compound  space group  method  theoretical E_g (with SOC) [eV]
La8P3NTe4  R-3m  r2SCAN+rVV10  0.00
AgSn  Cmcm  r2SCAN  0.00
Na2Pa2HfSe6  C2/m  r2SCAN+rVV10  0.00
HgH4Se  P-1  HSE06  0.00
Ca5In4Sn  P4/mmm  r2SCAN  0.00
La2SiTe  P4/mmm  r2SCAN+rVV10  0.00
PtIr2Te6  C2/m  HSE06  0.00
AmPt  Cmcm  r2SCAN  0.00
Sc3Hf4TaN8  R-3m  HSE06  0.00
PtSn2  P21/c  r2SCAN  0.00
WMo14Cr  P4/mmm  r2SCAN  0.00
Ca3Au9Sn2  Immm  r2SCAN  0.00
Os2B3  P63/mmc  r2SCAN  0.00
Co3Ni2Ir4  C2/m  r2SCAN  0.00
Pd5Pt4In4  I4/m  r2SCAN  0.00
La2Ni15Au2  R-3m  r2SCAN  0.00